DFT results

| formula | symmetry | system | theory | remark | result | lab value |
|---|---|---|---|---|---|---|
| SrPbO3 | Imma | - | MACE-MPA-0 (machine-learned potential) | - | shear modulus (Hill average) 43.93 GPa; Young's modulus (Hill average) 116.0 GPa; Poisson's ratio (Hill average) 0.320; longitudinal speed of sound in a polycrystal 4.731 km/s; transverse speed of sound in a polycrystal 2.434 km/s; elastic Debye temperature 326.5 K | - |
| orthorhombic SrCdH<sub>4</sub>F<sub>8</sub> | F222 | - | r²SCAN | - | formation energy -2.42 eV per atom | - |
| tetragonal Ta<sub>8</sub>Ru<sub>3</sub>Zn | P4/mmm | at 4 GPa | HSE06 | - | volume 16.2 Å³ per atom | - |
| orthorhombic Ta<sub>3</sub>Nb<sub>2</sub>Pt | Cmmm | - | r²SCAN | - | volume 17.4 Å³ per atom | - |
| monoclinic LuNbSe<sub>4</sub> | C2/c | +1% equibiaxial strain in (001) | PBEsol | - | density of states within about 0.4 eV of the Fermi level 0.177 states/eV per atom; energy relative to the unstrained cell 1.245 meV/atom; mean in-plane stress, positive in tension 0.905 GPa | - |
| tetragonal Ag<sub>2</sub>CoSnS<sub>4</sub> | I-4 | - | optB88-vdW | - | net magnetic moment 0.00 μB per atom | - |
| cubic HfCrRuAl | F-43m | +2.4% biaxial (111) strain at constant perpendicular cell length | r2SCAN+SOC | - | largest spin moment on one atom 3.313 μB; largest orbital moment on one atom, in size 0.031 μB | - |
| triclinic CuAsN<sub>2</sub> | P1 | - | PET-MAD-S 1.6 (machine-learned potential) | - | transverse speed of sound in a polycrystal 2.838 km/s; elastic Debye temperature 417.3 K | - |
| InS | Pnnm | -3% uniaxial strain along [100] | HSE06 | - | mean electron effective mass 0.39 electron masses | unstrained InS (orthorhombic, Pnnm): electron mass 0.4 m_e |
| orthorhombic BaCdH<sub>4</sub>F<sub>8</sub> | F222 | - | PBEsol | - | mean electron effective mass 0.62 electron masses | - |
| orthorhombic LaMn<sub>2</sub>Si<sub>2</sub>N | Cmmm | -1% axial strain in the [100] direction | TM | - | density of states within about 0.4 eV of the Fermi level 0.588 states/eV per atom; largest spin moment on one atom 2.114 μB | - |
| IN3Pb | P21/m | - | PET-OMAD-S (machine-learned potential) | - | formation energy 0.02 eV per atom | - |
| rhombohedral LaAlP<sub>2</sub>O<sub>6</sub> | R-3m | - | HSE06+BSE | doubtful | binding energy of the lowest direct exciton 1.223 eV; energy of the lowest bright exciton 3.752 eV; refractive index at 589 nm with excitons 2.185 | - |
| monoclinic LiSeAsS | Cm | +1% equibiaxial strain in (100) | GAM | - | mean electron effective mass 0.18 electron masses | - |
| orthorhombic TaBi<sub>2</sub> | Pnma | - | TPSS | - | calculated band gap 0.00 eV | - |
| orthorhombic PbZn<sub>2</sub>O<sub>3</sub> | Immm | - | r²SCAN | - | bulk modulus 139 GPa | - |
| CuScS2 | P-4m2 | on the lattice of CuInS2 | r2SCANh | - | onset of strong absorption (10 per μm) 2.938 eV; reflectance at 589 nm 23.82 %; refractive index at 589 nm 2.907; extinction coefficient at 589 nm 0.000; refractive index at 193 nm 2.024; extinction coefficient at 193 nm 1.349 | - |
| half-Heusler ZrPdPb | F-43m | - | HSE06 | - | Poisson's ratio (Hill average) 0.302; longitudinal speed of sound in a polycrystal 4.384 km/s; transverse speed of sound in a polycrystal 2.335 km/s; elastic Debye temperature 277.1 K | - |
| orthorhombic Bi<sub>5</sub>As<sub>4</sub>Te | Immm | at 2 GPa | PBEsol | - | volume 26.8 Å³ per atom | - |
| tetragonal ZrV<sub>2</sub>WN<sub>2</sub> | I-4m2 | - | PET-MAD-S 1.6 (machine-learned potential) | - | transverse speed of sound in a polycrystal 3.527 km/s; elastic Debye temperature 514.3 K | - |
| orthorhombic BaGa<sub>2</sub>Se<sub>4</sub> | Cccm | +0.75% equibiaxial strain in (010) | SCAN | - | mean electron effective mass 0.39 electron masses | - |
| orthorhombic MgZnS<sub>2</sub> | Pmc2<sub>1</sub> | -1.2% axial strain in the [010] direction | MS2 | - | calculated band gap 3.13 eV | - |
| MgSn3Zn2O6 | Cmm2 | - | HSE06+D3(BJ) | - | calculated smallest direct gap 1.437 eV | - |
| trigonal FrKNaAs | P-3m1 | - | HSE06 | - | density 3.584 g/cm³; mean distance to the nearest neighbour 3.342 Å; lattice constant a 5.297 Å; mean distance from the As site to its 10 nearest neighbours 3.458 Å | - |
| Ta5Ga6 | Cmmm | - | r²SCAN | - | density of states within about 0.4 eV of the Fermi level 0.410 states/eV per atom | - |
| cubic KVCl<sub>6</sub> | F-43m | -1% axial strain in the [111] direction | r²SCAN | doubtful | mean electron effective mass 1.88 electron masses | - |
| trigonal CuCoNiSn<sub>2</sub> | P3m1 | - | SG4 | - | volume 15.4 Å³ per atom | - |
| tetragonal TiNb<sub>2</sub>Al | P4<sub>2</sub>/mmc | cell parameters taken from TiNb<sub>2</sub>Sn | HSE06 | - | density of states within about 0.2 eV of the Fermi level 1.027 states/eV per atom | - |
| Ta5Nb3 | P4/mmm | - | SevenNet-l3i5 (machine-learned potential) | without LO-TO splitting | highest zone-center phonon frequency 170 cm⁻¹ | - |
| cubic Ca<sub>6</sub>Cr<sub>2</sub>O | Fm-3m | - | PET-OMat-S (machine-learned potential) | not the ground state | shear modulus (Hill average) 13.78 GPa; Young's modulus (Hill average) 35.59 GPa; elastic constant C11 37.30 GPa; elastic constant C12 24.06 GPa; elastic constant C44 22.39 GPa; Poisson's ratio (Hill average) 0.292 | - |
| tetragonal Mg<sub>4</sub>ZnGa | P4/mmm | +3% axial strain in the [100] direction | r2SCAN+D4 | - | density of states within about 0.2 eV of the Fermi level 0.334 states/eV per atom | - |
| triclinic C<sub>42</sub>H<sub>24</sub>N<sub>16</sub>O<sub>2</sub> | P-1 | - | r2SCAN+D3(BJ) | - | bulk modulus 15 GPa | - |